[DFT (r2SCAN)] CTi (Fm-3m, No. 225), interstitial platinum (Pt_i) diffusion: Bader charge of Pt in the lowest-energy configuration = -0.86 e, Pt magnetic moment in the lowest-energy configuration = 0.0 μ_B, ΔV_rel (ground state) = 23.4 Å^3, closest Pt-C contact in the lowest-energy structure = 2.06 Å, closest Pt-Ti contact in the lowest-energy structure = 2.39 Å
[r2SCAN+rVV10] substrate-free Hf0.5Zr0.5O2 film with a thickness of 6 cation layers, cut parallel to the (100) plane of the polar Pca21 crystal, polar axis c, Hf and Zr in alternate planes, 1×2 cell, bare, doped with 1 La for Hf and 1 interstitial H per 51 Å² cell, dopants in the outermost cation layer at the face with the lower vacuum level before doping (remark: not checked against measurements; the doped film is only metastable): average effective coordination number (ECN) of lanthanum atoms = 3.9, mean La bond distance = 2.322 Å, average Bader charge on the lanthanum atoms = 2.18 e, distance between the closest pair of La and H atoms = 2.92 Å, mean bond-vector change far from the dopant atoms = 0.01 Å
[RPBE at r2SCAN's lattice] α-quartz O2Si, substitutional boron on the silicon site next to sodium in an interstitial position (B_Si–Na_i), charge 0, C1 symmetry, local vibrational mode: the highest of 3, mostly of atoms other than the defect's B, in a phonon gap (remark: its lab check passed, but had no case like this): mode frequency (harmonic) = 952 cm-1
[DFT (PBEsol)] full-Heusler AlAu2Sc, r2SCAN lattice parameters and atomic positions: ρ₀λ product (constant mean free path approximation) = 10.2 ×10⁻¹⁶ Ω m²
[rev-vdW-DF2] Ge in place of one N atom 4.8 Å below the N-terminated ε-TaN(10-11) surface (remark: this method missed its lab check on pure metals): substitution energy (Ge taken from solid Ge, N returned to gaseous NH3 minus 3/2 H2) = 6.42 eV
[TASK on r2SCAN geometries] InGaZnO4 (R3m) doped with antimony to 7.7×10²⁰ atoms/cm³ (6.25% of the zinc sites), Ga and Zn on separate crystal planes, periodically arranged neutral dopants, cell fixed to the undoped r2SCAN one, site point group m, spin-orbit interaction omitted (remark: not checked against measurements): calculated VBM-referenced mean energy of the in-gap impurity band (IB) = 1.40 eV, calculated minimum energy E_min of the impurity-derived gap states (vs. VBM) = 1.29 eV, calculated E_top − E_VBM for the impurity band in the gap = 1.43 eV, fractional occupancy f of the in-gap impurity band = 100 %, degree of localisation on Sb of the impurity band in the gap = 30 %, percentage of the dopant-induced band in the gap residing on the atoms next to antimony = 50 %
[RPBE] diffusion of Ag along the fcc Au Σ5 (310)[001] symmetric tilt GB (remark: the same calculation in r2SCAN missed its lab check): migration energy of the Ag–vacancy pair on Au sites along [001] = 0.48 eV
[r2SCAN+rVV10] AlMe2(OiPr) adsorbed on bare Ge(100), with buckled dimers (p(2×2)), adsorbed as the whole molecule, 0.78 per square nanometre: E_def,surf = 0.24 eV, deformation energy of the adsorbate = 0.95 eV, adsorbate-surface interaction energy relative to the deformed fragments = -3.24 eV, nonlocal dispersion contribution to the adsorption energy = -0.46 eV
[DFT (LDA)] Y-doped wurtzite AlN with Y on 16.7% of cation sites, fully relaxed Al40Y8N48 supercell, one special quasi-random structure (remark: not checked against measurements): cell length a = 3.206 Å, unit-cell parameter c = 5.030 Å
[PBEsol on r2SCAN+rVV10 geometries] perovskite-type SrZrO3, epitaxial (110) film, in-plane biaxial strain of -2%, orthorhombic Pnma, pseudocubic cell with a ≤ b (remark: not checked against measurements): average strontium Born charge along a = 2.51 e, mean Sr BEC along b = 2.51 e, average c-axis Born charge of strontium = 2.43 e, average zirconium Born charge along a = 5.90 e, mean Zr BEC along b = 5.90 e, average c-axis Born charge of zirconium = 6.02 e
[optB88-vdW//rev-vdW-DF2] elementary step Mo(C6H6)* + * → Mo* + C6H6* on Mo(111) (remark: the same calculation in rev-vdW-DF2 missed its lab check; the saddle has no imaginary mode on a rigid slab; an earlier saddle may be higher): activation energy from the adsorbed reactant = 0.97 eV
[DFT (r2SCAN)] C (Fd-3m, No. 227), ordered alloy formed by replacing 1 out of every 16 C atoms with N, neutral C15N supercell, space group R3m, (111)[11-2] shear, all other stress components relaxed (remark: the cell distorts with no load, and only one orientation of that was followed): normal strain ε_n across the shear plane at γ = 9.6% = 0.3 %
[ωB97M-V/SMD//B3LYP-D4 with no outer waters] reaction [In(H2O)6]³⁺ + C6H12NO4⁻ ⇌ [In(C6H12NO4)(H2O)3]²⁺ + 3 H2O in aqueous solution, ligand, in any protonation state: bicinate (remark: this method missed its lab check; the method's mean absolute error on like measurements is 8.1 log units): log10 of the stability constant at 25 °C = 22.5, Δ_rG° at 25 °C = -128.6 kJ mol⁻¹
[DFT (r2SCAN)] underdense amorphous InGaZnO4 of density 4.75 g/cm³, In atom (bonded to 5 O; 2.55 Å from the defect) at interstitial H (charge +1; as a hydroxyl; nearest metals Zn at 2.5 Å, In at 2.6 Å, Ga at 2.6 Å, Zn at 2.6 Å and Zn at 2.8 Å) (remark: such values missed their lab check, which had only other elements; a learned potential made the glass; includes a lasting rearrangement of the glass): nuclear quadrupole interaction constant C_Q(¹¹⁵In) = 177 MHz, EFG tensor asymmetry = 0.88
[r2SCAN+SOC] Ge4Y5 (Cmce, No. 64), r2SCAN-relaxed structure, b < c < a: resistivity–mean free path product for transport along a, constant-λ approximation = 327 ×10⁻¹⁶ Ω m², b-axis ρ₀λ figure of merit in the constant-mean-free-path approximation = 25.7 ×10⁻¹⁶ Ω m², ρ₀λ product along c (constant mean free path approximation) = 24.1 ×10⁻¹⁶ Ω m², product of bulk resistivity and electron mean free path ρ_0λ (constant λ, conductivity averaged over directions) = 35.9 ×10⁻¹⁶ Ω m²
[r2SCAN+rVV10//rev-vdW-DF2] H2* + Cl* → HCl* + H* on CoSi2 (111), Si-terminated surface (remark: not checked against measurements): ΔE of reaction with adsorbates at infinite separation = 0.42 eV